First-principles data

1. V2BC in Amm2, on the lattice of Ti2BC: r²SCAN+SOC N(E) within ~0.2 eV of E_F 0.597 states/eV per atom, mean carrier speed at the Fermi energy 3.503 10⁵ m/s